harmonic transition-state theory on optB88-vdW//rev-vdW-DF2 gives the Ru(101̄1) surface reaction cyclo[CH(O)CH₂CH₂CHCHCH]* → 1,3-cyclohexadiene* + O* (chd: 1,3-cyclohexadiene) (remark: the same calculation in rev-vdW-DF2 missed its lab check on barriers) a log10(k_1/s⁻¹), forward step, T = 200 °C of 9.4, a log10(k_1/s⁻¹), forward step, T = 300 °C of 10.2, a log10(k_1/s⁻¹), forward step, T = 400 °C of 10.8 and a log10 of the reverse reaction rate per site in s⁻¹ at unit coverages and 300 °C of 1.8. harmonic transition-state theory on r2SCAN+rVV10//rev-vdW-DF2 gives the reaction MoOBr* → MoBr* + O* on Mo(321) (remark: the same calculation in rev-vdW-DF2 missed its lab check on barriers; the barrier may be far too high, as the path may not begin at the reactant's lowest pose) a log10(k_1/s⁻¹), forward step, T = 200 °C of 6.2, a log10(k_1/s⁻¹), forward step, T = 300 °C of 7.4, a log10(k_1/s⁻¹), forward step, T = 400 °C of 8.2 and a log10 of the reverse reaction rate per site in s⁻¹ at unit coverages and 300 °C of 5.7.